rev-vdW-DF2 predicts that AlHMe2 adsorbed on Ru(0001), with a quarter layer of O in hcp hollows (2×2) (coverage 0.99 per nm², intact) (remark: partly dissociated, with a bond stretched by over 18%; at best metastable, as a reacted form is lower in r2SCAN+rVV10) has a min. d(H–Ru), adsorbate H to surface Ru of 1.68 Å.